DFT results

* Ge2ZrSiO6 in Pmm2: r2SCAN calculated band gap 2.1 eV
* HfO8Ti2Zr in P2: r2SCAN formation energy -3.6 eV per atom